First-principles data

Task: estimate the PW6B95-D3(BJ)//ωB97X-D3(BJ) result for the gas-phase abstraction Mo((CH3)3CN)2(N(CH3)2)2 + CH3 → Mo((CH3)3CN)2(CH3NCH2)(N(CH3)2) + CH4 (remark: the same calculation in ωB97M-V missed its lab check on transition metals' reaction enthalpies).
Answer: H(products) − H(reactants) at 298 K -79.7 kJ mol⁻¹